Computed values

compound; symmetry; theory; result
Ca₃In₂Mg₃; P-62m; HSE; average DOS within approximately ±0.4 eV of the Fermi level 0.467 states/eV per atom
Bi₂PdSn₃Sr₃; P-62m; GGA-PBEsol; average DOS within approximately ±0.2 eV of the Fermi level 0.487 states/eV per atom